DFT results

Calculations on Pd4GeSi3 in No. 6 with RPBE yield a calculated VBM–CBM gap of 0.00 eV.
Calculations on Ta4CN in No. 157 with PBEsol yield a formation energy from the elements of -0.85 eV atom⁻¹.
With r2SCAN, we obtain for MgCdZn4O6 in P2/m a volume of 10.3 Å^3/atom.
Calculations on SnSi4C5 in No. 156 (+2% uniaxial strain along [1-100]) with SevenNet-l3i5 (machine-learned potential) yield a volume of 11.7 Å^3/atom.